Computed values

hydroxylated monoclinic ZrO$_2$(001), with 7.5 bridging OH per nm², after replacing 7.5 OH per nm² by F (1.07 nm² cell) was studied in HSE06//r²SCAN+rVV10, where its vacuum-referenced VBM of the slab's upper half equals -8.76 eV and its lowest unoccupied state in the upper half of the slab, referenced to the vacuum level equals -3.21 eV. Within r²SCAN+rVV10//rev-vdW-DF2, the reaction COOH* → CO* + OH* on Al-terminated NiAl(100) (remark: not checked against measurements) is found to have a ΔE$_{rxn}$ (species adsorbed separately) of -1.48 eV. oxygen-vacancy–chlorine complex near the interface of an amorphous HfO$_2$ film on amorphous SiO$_2$ (1.2 Å into the amorphous HfO2 from interface 1) was studied in DFT-HSE06 (remark: one site in one model; a metastable level; the glass itself may hold the carrier; this method missed its lab check), where its (0/-1) charge transition level above the a-HfO$_2$ VBM equals 4.70 eV. An O atom (bonded to 3 In and 2 Zn at 2.06 to 2.44 Å) in amorphous InZnO_x (In/Zn = 1/2) (defect-free, quenched sample 7) was studied in r²SCAN with semicore states (remark: such values missed their lab check; a learned potential made the glass), where its ¹⁷O QCC (C_Q) equals 1.24 MHz. The ligand transfer F* + HCl → Cl* + HF, which hands Cl to a top Sn atom (originally bonded to 5 O and 1 F) on fluorinated (110)-oriented rutile SnO$_2$ with a surface fluorine concentration of 9.3 atoms nm⁻² (1.29 nm² cell) was studied in transition-state theory on HSE06-D3(BJ)//r²SCAN+rVV10 (remark: r2SCAN+rVV10 missed its lab check on barriers; sensitive to the slab's thickness), where its log10 r (r in s⁻¹ per free site) from the gas phase at 1 Torr, 150 °C equals -5.3, its log10 r (r in s⁻¹ per free site) from the gas phase at 1 Torr, 250 °C equals -3.9, its log10 r (r in s⁻¹ per free site) from the gas phase at 1 Torr, 350 °C equals -2.8, its common logarithm of the elementary-step rate constant in s⁻¹ at 150 °C, referenced to the adsorbed state equals 0.3, its common logarithm of the elementary-step rate constant in s⁻¹ at 250 °C, referenced to the adsorbed state equals 2.3 and its common logarithm of the elementary-step rate constant in s⁻¹ at 350 °C, referenced to the adsorbed state equals 3.8. a free-standing (-111) film of 6 cation layers cut from monoclinic (P21/c) Hf0.5Zr0.5O2 (Hf and Zr in alternate planes, bare, doped with 2 In for Hf and 1 O vacancy per 44 Å² cell, dopants in the outermost cation layer) was studied in one-shot HSE06 on r²SCAN+rVV10 orbitals and geometries (remark: the same calculation in r2SCAN+rVV10 missed its lab check), where its In segregation energy from the middle of the slab, negative values favourable equals -0.856 eV per In. Within r²SCAN on r²SCAN+rVV10 geometries, one NH3 molecule in Si-rich a-SiN:H with 13 at.% H (Si$_{52}$N$_{56}$H$_{16}$ model) (at one cell's lowest site, centred 1.14 Å from the nearest atom of the undisturbed glass, closest contact H to N 1.72 Å) (remark: not checked against measurements; the glass is a bond-switching model; bonds of the glass change; for the intact gas, which may also react with the glass) is found to have a binding energy of the dissolved species in the host (free gas as zero, negative if bound) of 2.12 eV. Within PBEsol on r²SCAN+rVV10 geometries, a short-circuited CoSi$_2$(001)/Hf$_{0.5}$Zr$_{0.5}$O$_2$(001)/CoSi$_2$(001) capacitor with a ferroelectric Pca2_1 film and Si-terminated electrodes (8 cation planes thick, ordered alloy, fluorite-type CoSi2 strained to fit the film, abrupt single-domain model, polarization counted from cubic fluorite, with 1/2 N added for each outermost cation at its top interface, polarized away from the top interface) (remark: not checked against measurements; the electrode is strained by up to 5.1%; includes any change in the interface's reconstruction) is found to have an uncorrected N incorporation energy at the stoichiometric interface, referenced to N$_2$ at 0 K of -1.65 eV per N added. A W–Al defect pair (WHf–AlZr) in ordered Hf$_{0.5}$Zr$_{0.5}$O$_2$ [Pc] (polar orthorhombic phase, Hf and Zr in alternate (001) planes, charge -2, spin 3/2, about C1 symmetry, nucleus: O with 1 Hf at 2.10 Å, 1 W at 2.10 Å and 1 Zr at 2.11 Å, 2.1 Å from the atom with the most spin) was studied in PBEsol on HSE06 geometries, where its a$_{iso}$(¹⁷O) equals 1.99 MHz, its uniaxial hyperfine constant b of the oxygen-17 nucleus (A∥ = a + 2b) equals 1.30 MHz and its spin density integrated over the atom's Voronoi cell equals 0.092 electrons. An O atom (bonded to 4 Zn; 2.76 Å from the defect) at interstitial H (charge -1; as H on metal; nearest metals Zn at 1.7 Å, Zn at 1.7 Å, Zn at 2.9 Å, Zn at 3.1 Å and Zn at 3.2 Å) in amorphous InZnO_x (In/Zn = 1/5) was studied in LAK on r²SCAN geometries (remark: such values missed their lab check; a learned potential made the glass; usually not the lowest form at this charge), where its ¹⁷O QCC (C_Q) equals 2.18 MHz. Within r²SCAN+rVV10, a Si atom (in SiH3; bonded to 3 H, and to 3 Ta of the surface; one of 2 alike) of the adsorbed product of the step Si2H6 → SiH3* + SiH3* on bare Ta(110) (coverage 0.81 per nm²) (remark: the product may have lower forms) is found to have a min. Si-H bond distance of 1.49 Å, a d$_{max}$(Si–H) of 1.67 Å, a shortest Si(adsorbate)–Ta(surface) bond length of 2.57 Å, a longest Si–Ta bond length to the surface of 2.66 Å and a z coordinate relative to the highest non-hydrogen atom of the slab without adsorbate of 2.0 Å. the reaction Hf(NH)F3* → Hf(HF)NF2* on Hf/N-terminated HfN(100) was studied in harmonic transition-state theory on RPBE//rev-vdW-DF2 (remark: probably too high; no saddle, and the path may rise further), where its base-10 logarithm of the forward reaction rate constant in s⁻¹ at 200 °C equals -16.1, its base-10 logarithm of the forward reaction rate constant in s⁻¹ at 300 °C equals -10.8 and its base-10 logarithm of the forward reaction rate constant in s⁻¹ at 400 °C equals -7.1. Within DFT-r2SCAN, interstitial Si (Si$_\text{i}$) in normal spinel MgAl$_2$O$_4$ (remark: the spin is unsure; a lower state may be missing; the guest may have taken a host atom's site) is found to have an unpaired electron count at charge +4 of 0.0. Ni on Ge's site in rutile GeO2 [P42/mnm] (charge -2, spin 1, about D2h symmetry, nucleus: O with 3 Ge at 1.86 to 1.90 Å, 4.38 Å from the atom with the most spin, mean of 2 alike) was studied in DFT-HSE06, where its p-orbital spin population in the atom's PAW sphere equals 0.002 electrons. A vacancy–N defect pair (VAl–NO) in theta-Al$_2$O$_3$ [C2/m] (charge -3, spin 1/2, on the Al site with 4 O at a mean 1.77 Å and the O site with 3 Al at a mean 1.83 Å, about Cs symmetry, nucleus: Al with 4 O at 1.75 to 1.78 Å, 4.25 Å from the atom with the most spin) was studied in PBEsol on HSE06 geometries, where its ²⁷Al nuclear quadrupole coupling constant (NQCC) equals 5.03 MHz and its spin density integrated over the atom's Voronoi cell equals 0.003 electrons. a C dangling bond (backed by three Si) with added OH near the interface of Al2O3 on 4H-SiC(0001) (1.0 Å into the 4H-SiC from interface 2, the C face, (000-1), of 4H-SiC against Al2O3) was studied in DFT-HSE06 (remark: one site in one model; a metastable level; a lower structure may be missing; includes a wider rearrangement of the stack; involves a charge that breaks a bond of the interface's own; its depth differs with its charge; this method missed its lab check), where its Fermi level above the 4H-SiC VBM at which charge states 0 and -1 have equal formation energy equals 1.69 eV. a single S atom adsorbed on monolayer 1T-PtS$_2$ was studied in transition-state theory on rev-vdW-DF2 (remark: the same calculation in r2SCAN+rVV10 missed its lab check on barriers; the prefactor is assumed, and may be tenfold off), where its Γ$_{hop}$ per path in the easiest direction at 25 °C equals 1.1e-09 s⁻¹, its Γ$_{hop}$ per path in the easiest direction at 100 °C equals 3.2e-05 s⁻¹, its Γ$_{hop}$ per path in the easiest direction at 250 °C equals 4.4 s⁻¹ and its Γ$_{hop}$ per path in the easiest direction at 400 °C equals 3200 s⁻¹. Within transition-state theory on PBEsol with r²SCAN+rVV10's prefactor, a single In adatom at a close-packed step of Pt(100) (remark: the same calculation in r2SCAN+rVV10 missed its lab check on barriers; the prefactor is assumed, and may be tenfold off) is found to have a Γ$_{ex}$ per path for step descent at 25 °C of 1.1e-05 s⁻¹, a Γ$_{ex}$ per path for step descent at 100 °C of 0.038 s⁻¹, a Γ$_{ex}$ per path for step descent at 250 °C of 400 s⁻¹ and a Γ$_{ex}$ per path for step descent at 400 °C of 67000 s⁻¹. Within r²SCAN+rVV10, the reaction Ge-Se + HCl → Ge-Cl + H-Se of one molecule with one Ge-Se bond in non-crystalline GeSe$_2$ (lowest found in a search over such bonds) (remark: barely checked against measurements; a learned potential made the glass; probably about 0.2 eV too low, to judge by coupled cluster on molecules) is found to have an E$_{TS}$ (vs. free gas + empty glass) of 0.25 eV. Within HISS, N vacancy in the vicinity of the a-Si$_3$N$_4$/a-Al$_2$O$_3$ interface (5.2 Å into the amorphous Si3N4 from interface 2, at a site bonded to 3 Si) (remark: one site in one model; one charge is only metastable; the defect moves or rebonds away from this site; its rebonding leaves an atom further out short of a bond; not converged with the cell's size; the same calculation in HSE06 missed its lab check) is found to have a (+3/+2) charge transition level above the a-Si$_3$N$_4$ VBM of 5.91 eV. A surface O atom (bonded to 3 Hf, and to In of the adsorbate; 3.2 Å below the adsorbate-free surface's top heavy atom) beside intact adsorbed InMe3 on F/a-HfO$_2$ at 6.7 F atoms nm⁻² (coverage 0.84 per nm²) was studied in r²SCAN+rVV10 (remark: one small patch, and a learned potential made the glass; the surface is metastable, as it has a lower form), where its min. O-Hf bond distance equals 2.12 Å, its d$_{max}$(O–Hf) equals 2.18 Å and its O(surface)-In(adsorbate) bond distance equals 2.35 Å. Within ωB97M-V/SMD//B3LYP-D4, the aqueous hydrolysis of the silicon model compound SiH(SiH$_3$)$_2$-SiH$_3$ at the Si-Si bond (no further explicit waters, etchant at 1 mol/L, direct path with no adduct) (remark: this method missed its lab check) is found to have a Gibbs free energy barrier at 25 °C (largest rise from the reactants or any preceding minimum) of 180.4 kJ mol⁻¹ and a lg(k/s⁻¹) per bond from Eyring theory in pure H2O at 25 °C of -18.8. A Ti–Sc defect pair (TiSi–ScSi) in 4H-SiC [P6$_3$mc] (4H polytype, charge 0, spin 1/2, on the quasi-cubic site of Si and the quasi-cubic site of Si, about C1 symmetry, nucleus: Sc with 4 C at 2.08 to 2.17 Å, part of the defect, 2.17 Å from the atom with the most spin) was studied in DFT-HSE06 (remark: not checked against measurements), where its scandium-45 quadrupole coupling constant (QCC) equals -17.0 MHz and its asymmetry parameter η equals 0.68. An O atom (bonded to 2 Ga; to 2 Ga and 1 Zn without the defect; 1.78 Å from the defect) at interstitial H (charge +1; as a hydroxyl; nearest metals Ga at 2.4 Å, Ga at 2.4 Å, Ga at 2.6 Å, Ga at 2.9 Å and Ga at 2.9 Å) in amorphous Ga-Zn oxide (Ga:Zn = 2:1) was studied in LAK on r²SCAN geometries (remark: such values missed their lab check; a learned potential made the glass; includes a lasting rearrangement of the glass), where its ¹⁷O QCC (C_Q) equals 4.35 MHz.